Task: estimate the DFT-r2SCAN result for a Zn atom (bonded to 4 O; to 5 O without the defect; 2.44 Å from the defect) at an O vacancy (charge +2; the missing O was bonded to 4 Zn; nearest metals Zn at 1.9 Å, Zn at 2.0 Å, Zn at 2.3 Å, Zn at 2.4 Å and Ga at 2.9 Å) in amorphous Ga-Zn oxide (Ga:Zn = 1:5) (remark: not checked against measurements; a learned potential made the glass; without the cell's charged background, about 0.2 eV higher per unit of positive charge; with the core hole its sign may differ).
Answer: ΔEB(Zn 1s, initial state) with respect to the pristine-film Zn average 0.09 eV and ΔEB(Zn 1s, initial state) with respect to the same site in the defect-free cell 0.21 eV

Q: What does DFT-r2SCAN give for a Zn atom (with a share of the trapped electrons; neighbours O at 1.95, 1.98 and 2.13 Å; nearest metal Zn at 2.42 Å; 4.72 Å from the defect) at interstitial H (charge -1; as a hydroxyl; nearest metals Zn at 2.6 Å, Zn at 2.7 Å, Zn at 2.9 Å, Ga at 3.0 Å and In at 3.2 Å) in amorphous multicomponent oxide with In, Ga and Zn cations in a mole ratio of 1:3:6 (remark: not checked against measurements; a learned potential made the glass; it may ionize in a larger cell; metals trap two of the electrons, and in HSE06 such forms are almost never as stable as charge +1; without the cell's charged background, about 0.2 eV higher per unit of positive charge; with the core hole its sign may differ)?
A: The ΔEB(Zn 1s, initial state) with respect to the pristine-film Zn average is 0.16 eV and the ΔEB(Zn 1s, initial state) with respect to the same site in the defect-free cell is 0.26 eV.